With SevenNet-0 (machine-learned potential), we obtain for Zn2CdSb2P4 (P-42m) a highest zone-centre vibration of the computed cell of 259.9 cm⁻¹.